Within DFT (r2SCAN), Rb4MnCo3F12 (Cmmm) is found to have a largest spin moment on one atom of 4.610 μB.